Computed values

Calculations on W-site Ta in NbW3CN3 (space group P-6m2) (site fraction 1/9) with HSE yield a substitution energy E_sub of -2.14 eV.
Calculations on a neutral N vacancy (site 2 of 6) in YSc4AlN6 (space group Pmm2) (48-atom cell, from the pure elements) with N12 (remark: doubtful: it includes the strain energy of another functional's geometry) yield a defect formation energy of 2.07 eV.
With r2SCAN+SOC, we obtain for Sb-site In in yttrium antimonide Y5Sb3 (space group P6_3/mcm) (site fraction 1/12) a mean density of states in a window of roughly ±0.4 eV centred on EF of 0.722 states/eV per atom.
With r²SCAN, we obtain for a (001)-oriented slab of Pd-Au-Cu-Zn compound PdAu2Cu2Zn2 (slab thickness of about 12 Å, surface indexed in the ordered cell) a work function of 4.59 eV.
With LDA, we obtain for a neutral Pd-on-Zr antisite defect in Zr-Pd compound ZrPd3 (space group I4/mmm) (32-atom host supercell, Zr-rich regime) (remark: doubtful: it includes the strain energy of another functional's geometry) a defect formation energy of 4.15 eV.
Calculations on a neutral Rh vacancy in Hf-Rh-Al compound HfRh2Al5 (space group I4/mmm) (simulation box of 40 atoms) with r²SCAN yield a mean density of states in a window of roughly ±0.4 eV centred on EF of 0.352 states/eV per atom.
Calculations on the (010) surface of CdSnO3 (space group P21/m) (6.5 Å film) with SG4 yield an ionization potential of 5.97 eV.
Calculations on the Fe-Pt-Ni compound Fe2Pt4Ni3 (space group C2/m) with PET-OMat-S (machine-learned potential) yield a volume of 12.9 A^3/atom.
Calculations on the lead tantalum oxide Pb2Ta2O7 (space group C2/m) with SevenNet-l3i5 (machine-learned potential) yield a highest zone-center phonon frequency of the computed cell of 820.8 cm-1.
With r2SCAN+SOC, we obtain for La substituting for Ba in BaIrCu (space group C2/m) (1 in 12) a mean density of states in a window of roughly ±0.4 eV centred on EF of 0.466 states/eV per atom.
With MACE-MPA-0 (machine-learned potential), we obtain for the palladium oxide Pd5O8 (space group F-43m) a formation energy of -0.43 eV atom⁻¹.
Calculations on BaFeRhP2 (space group I-4m2) with GGA-PBEsol yield a bulk modulus B of 99 GPa.
With v2-sregTM, we obtain for WPt4Cu3 (space group C2/m) a mean density of states in a window of roughly ±0.4 eV centred on EF of 0.570 states/eV per atom.
Calculations on Si-site Sb in Ba3Ga3Si2NbO14 (space group P321) (site fraction 1/4) with BLYP (remark: doubtful: it includes the strain energy of another functional's geometry) yield a substitution energy E_sub of 6.65 eV.
With HSE, we obtain for AgPt3AlGa (space group Pmc21) a calculated Eg of 0.00 eV.
With r²SCAN, we obtain for V3Se3S (space group Cm) (remark: doubtful: the cells may be in different spin or electronic states, so their differences needn't come from the stated change) a mean density of states in a window of roughly ±0.4 eV centred on EF of 0.464 states/eV per atom, a DOS spin polarization near EF of 97.18 % and a largest on-site spin moment of 2.286 Bohr magnetons.